First-principles data

With RPBE, we obtain for grain boundary diffusion of C along the Σ5 (310)[001] symmetric tilt grain boundary in fcc Ag (remark: the same calculation in r2SCAN missed its lab check) an energy penalty for substitutional occupancy by C relative to its most stable state there of 0.74 eV and an E(C_i) − E(most stable C state there) of 0.00 eV.
Calculations on the reaction HCN* → CH* + N* on Si-terminated ZrSi2(021) (axes c < a < b) with RPBE//rev-vdW-DF2 (remark: not checked against measurements) yield a ΔE of reaction with adsorbates at infinite separation of -1.12 eV.
With r²SCAN-D4//ωB97X-D3(BJ), we obtain for the gas-phase dissociative electron attachment e⁻ + AlCl2(NMe2) → AlCl(NMe2) + Cl⁻ (remark: not checked against measurements) a thermochemical onset at 0 K of 1.43 eV.
Calculations on the reaction AlMe2(OiPr) → AlMe2* + OiPr* (AlMe2(OiPr) = isopropoxodimethylaluminium) on TiN(100) (clean surface) (10 Pa gas pressure, 1.16 nm² cell) with transition-state theory on rev-vdW-DF2//r²SCAN+rVV10 (remark: this method missed its lab check on sticking probabilities; with estimated vibrations) yield a log10 of the rate constant from the adsorbed state in s⁻¹ at 250 °C of -6.4.